Calculated properties

Na2TaNbO6 (R-3) | HSE06@PBE | calculated VBM–CBM gap 4.12 eV
NaBCl₄ (#63) | PBEsol (remark: doubtful) | directionally averaged hole effective mass (harmonic mean) 2.671 m₀